DFT results

HSE06-D3(BJ)//r2SCAN+rVV10 with a ωB97M-V cluster correction predicts that the etch step (*Ge)2(*GeH)Ge(SH) + HF(g) + HF(g) → (*Ge)2GeF(SH) + *GeH2 + HF(g) (HF breaking the Ge-Ge dimer bond, with a second HF as the proton's relay) on Ge(100)-(2×1), with one SH and one H on each dimer, and every SH on the same side of the row (at a site where one Ge atom starts bonded to S at 2.26, Ge at 2.45, Ge at 2.46, Ge at 2.50 Å, 1.28 nm² cell) (remark: not checked against measurements) has a pre-reaction coadsorption energy of both molecules, negative when bound of -0.85 eV, an energy of reaction between the separated reactants and the separated products of -0.40 eV, a reaction energy with products still adsorbed, relative to the separated reactants of -0.85 eV and a desorption energy of the gaseous reaction product of 0.45 eV. RPBE//r2SCAN+rVV10 predicts that the etch step (*N)2(*NH)SiCl + HCl(g) + H2O(g) → (*N)(*NH)SiCl2 + *NH + H2O(g) (HCl breaking the Si-N back bond (to *N), with H2O as the proton's relay) on β-Si3N4(0001) with 6.0 NH2 and 6.0 NH per nm² (1.50 nm² cell) (remark: not checked against measurements; a proton is already shared or passed in the adsorbed state) has a ΔE_ads of the co-adsorbed reactant pair (negative if favorable) of -0.98 eV. rev-vdW-DF2//r2SCAN+rVV10 predicts that the etch step (*O)3SiF + HF(g) + NH3(g) → (*O)2SiF2 + *OH + NH3(g) (HF breaking the Si-O back bond, with NH3 as the proton's relay) on amorphous SiO2 with a surface concentration of 1.4 free –OH sites/nm² (reacting Si: initial d(Si-F) = 1.58 Å, d(Si-O) = 1.62, 1.64, 1.66 Å, 1.66 Å bond broken, 1.45 nm² supercell) (remark: not checked against measurements; one patch of a glass that a learned potential made; one site of one small amorphous model; the surface is metastable, as it has a lower form) has a ΔE_ads of the co-adsorbed reactant pair (negative if favorable) of -1.32 eV, a ΔE on going from isolated reactants to isolated products at the preferred site among those tested of -1.69 eV and a relative energy of the adsorbed product state (separated reactants = 0) of -2.22 eV.